Formula  Case  Theory  Remark  Equilibrium length of the newly formed Si-Br bond in the optimized product structure [Å]
Si(100)-(2×1), with one Cl on each dimer atom  etch step (*Si)2(*SiCl)SiCl + Br(g) → Si-Br-Si, with the radical bridging the two atoms whose bond has parted (Br• breaking the Si-Si dimer bond), 1.18 nm² cell  r2SCAN+rVV10  its electronic state is in doubt; other bonds change too  2.38